[r2SCAN] amorphous InGaZnO4 quenched at 3 K/ps, In atom (bonded to 5 O at 2.09 to 2.19 Å), sample 8, generated by quenching, no defect introduced (remark: such values missed their lab check, which had only other elements; a learned potential made the glass; the sign means little, as η is near 1): QCC C_Q for In-115 = 159 MHz, asymmetry parameter η of the electric field gradient tensor = 0.90